[HSE06] trigonal Ba3 Fe1 Nb1 O9 Ta1 in P3m1, #156: maximum site-projected spin moment = 3.630 Bohr magnetons